Computed values

Co6 Hf2 Si6 Zr1 (Fmmm), Bi_{Si} (site 2 of 2), 1/18 substitution / DFT-PBEsol / N(E) within ~0.4 eV of E_F 0.600 states/eV per atom
C4 Hf2 Sc1 Ta1 (P2/m) / DFT-PBEsol / N(E) within ~0.4 eV of E_F 0.157 states/eV per atom
hcp Ag (P63/mmc), Nb_{Ag}, 6.25% Nb-doped / r²SCAN+rVV10 / N(E) within ~0.4 eV of E_F 0.384 states/eV per atom
Co1 Rh1 Ti4 (P4/mmm), Co_{Ti}^{0} (next to 4 Co, 1 Rh and 9 Ti), calculated in a cell of 24 atoms / DFT-PBEsol / N(E) within ~0.4 eV of E_F 0.971 states/eV per atom / electron spin polarization in an energy window around E_F 1.94 % / largest on-site spin moment 0.630 μB
Sb1 Ti3 (I4/mmm) / DFT-PBEsol / N(E) within ~0.4 eV of E_F 1.284 states/eV per atom / electron spin polarization in an energy window around E_F 2.58 % / largest on-site spin moment 0.361 μB
Ga1 Ge1 Mn1 (I4/mmm), V_{Ga}^{0}, calculated in a cell of 30 atoms / DFT-r2SCAN / N(E) within ~0.4 eV of E_F 0.487 states/eV per atom / electron spin polarization in an energy window around E_F -23.37 % / net spin magnetization integrated over the cell 31.44 μB / largest on-site spin moment 3.405 μB
Ce2Si7 (Cmmm) / DFT (LDA) / N(E) within ~0.4 eV of E_F 1.057 states/eV per atom
Nb1 Sn1 Ta1 Te6 (Cm) / optB86b-vdW / N(E) within ~0.4 eV of E_F 0.534 states/eV per atom
Ag1 Co4 Nb1 (F-43m) / DFT-PBEsol / N(E) within ~0.4 eV of E_F 1.292 states/eV per atom / electron spin polarization in an energy window around E_F -48.44 % / largest on-site spin moment 0.887 μB
Am1 C1 O5 Rb1 (P63/mmc) / LDA+U (remark: doubtful) / N(E) within ~0.4 eV of E_F 0.043 states/eV per atom / electron spin polarization in an energy window around E_F 100 %
Ba1 Ge2 Ir1 Pt1 (I-4m2), V_{Ir}^{0}, calculated in a cell of 25 atoms / DFT-HSE06 / N(E) within ~0.4 eV of E_F 0.328 states/eV per atom
rock-salt CdO, S_{O}, 1/16 substitution / AM05 / N(E) within ~0.4 eV of E_F 0.215 states/eV per atom